DFT results

compound & space group & functional & result & experiment \\
\hline
Be2MnO3 & Cc & r2SCAN+U+rVV10 & calculated density 3.88 g/cm^3; formation energy with respect to competing phases 89 meV/atom & - \\
TlCaI3 & R3c & PBE & calculated electronic band gap 3.66 eV & - \\
NaMnO2 & Pmmn & r2SCAN linear response, mean field & mean-field Néel temperature T_N from linear-response theory 364 K & - \\
Ni$_{4}$Zn$_{3}$Si & #229 & r2SCAN & bulk modulus B 185 GPa & - \\
MoAl$_{5}$ & #182 & PBE & calculated density 4.13 g/cm^3; formation energy with respect to competing phases -10 meV/atom; cohesion energy 4.15 eV/atom; density of states at the Fermi level 0.17 per eV per atom & MoAl5 (phase not stated): density 3.981 g/cm³ (X-ray) \\
Hf(TeO$_{3}$)$_{2}$ & #147 & PBE & cell volume per atom 21.8 Å³/atom & - \\
MoPt$_{2}$ & #71 & a calculation of the electrons' pair interaction (RPA screening on LDA's bands) & electron-electron repulsion parameter μ 0.24 & - \\
NaNiFeF$_{6}$ & #146 & PBE & cell volume per atom 13.1 Å³/atom & - \\